Simulation summary

Task: estimate the rev-vdW-DF2 result for CrInSe₃ (Cmc2₁).
Answer: net spin moment 0.60 μ_B/atom

Task: estimate the HISS result for orthorhombic perovskite scandium chromite (remark: not the ground state).
Answer: net spin moment 0.60 μ_B/atom